Computed values

transition-state theory on ωB97M(2)//PBE0-D3(BJ) gives the gas-phase reaction SiH(NMe2)3 → Si(NMe2)2 + HNMe2 (remark: not checked against measurements) a log10 of the high-pressure rate constant in s⁻¹ (200 °C) of -19.7, a log10 of the high-pressure rate constant in s⁻¹ (300 °C) of -13.9 and a log10 of the high-pressure rate constant in s⁻¹ (400 °C) of -9.8.
scalar-relativistic Hartree-Fock gives an isolated pair of neutral Ge and In atoms (lowest electronic state found, head-on collision, by centre-of-mass energy) (remark: not checked against measurements) a distance of closest approach (at 1000 eV) of 0.642 Å.
a collision-limit estimate on r²SCAN-D4//PBE0-D3(BJ) predicts that the gas-phase reaction AlCl2(NHtBu) → AlCl2 + NHtBu (remark: not checked against measurements) has a log10 of an upper bound on the high-pressure rate constant in s⁻¹ (200 °C) of -23.2, a log10 of an upper bound on the high-pressure rate constant in s⁻¹ (300 °C) of -15.6 and a log10 of an upper bound on the high-pressure rate constant in s⁻¹ (400 °C) of -10.3.
ωB97M-V//r²SCAN+rVV10 predicts that the reaction O-Hf(NMe2)3* + O3 → O-Hf(NMe2)2(NMeCH2-OOOH)* (oxidant's insertion; following O-H* + Hf(NMe2)4 → O-Hf(NMe2)3* + HNMe2; the grafted Hf is bonded to two O of the surface) on m-HfO2(-111) surface with mixed hydroxylation, 2.3 bridging and 2.3 terminal OH per nm² (1.31 nm² cell) (remark: not checked against measurements) has a reaction energy (from the separated reactants to the product) of -2.70 eV.
r²SCAN+rVV10 predicts that the band of the rock of CH2 bonded to C and N (mixed with the rock of CH3 bonded to C; rock of NH2 bonded to Si; the lower in wavenumber of 2 such; one mode per cell) at the reacting site after the step N-H* + Hf(NEtMe)4 → N-Hf(NEtMe)3* + HNEtMe on β-phase Si3N4 (0001) surface with areal densities of 6.0 NH2/nm² and 6.0 NH/nm² (1.5 nm² cell) (remark: not checked against measurements; the product may have lower forms) has an infrared intensity (per cell, field normal to the surface) of 0.2 km/mol.
BEEF-vdW on rev-vdW-DF2 geometries gives an ordered monolayer of the phosphonic acid C12H27O3P (R-PO(OH)2 → RPO3* + H2, R = dodecyl) on (111) face of bare gold (3.92 molecules per nm², 2 per cell) (remark: not checked against measurements; without the herringbone reconstruction) a reaction energy per molecule (from the uncoated surface and the gas, negative if favourable) of 0.92 eV and a work function of the uncoated surface of 5.39 eV.
ωB97M-V//ωB97X-D3(BJ) gives gaseous IrO2Br2 (name: dibromodioxoiridium) (remark: not checked against measurements; unsure, as CCSD(T) disagrees; the double hybrid and the other functionals disagree) a vertical ionization energy of 9.87 eV.
RPBE gives Al self-diffusion along the Σ13 (510)[001] symmetric tilt grain boundary in fcc Al (remark: the same calculation in r2SCAN missed its lab check) an activation energy including any defect formation (along [001]) of 0.15 eV, an activation energy including any defect formation (along [1-50]) of 0.90 eV and an activation energy in the easiest direction minus the bulk's of -1.09 eV.